[GGA-PBEsol] S transport along the Σ5 (001) twist grain boundary in fcc Rh (remark: the same calculation in r2SCAN missed its lab check): E_seg relative to the most stable bulk Rh site (negative = bound) = -1.33 eV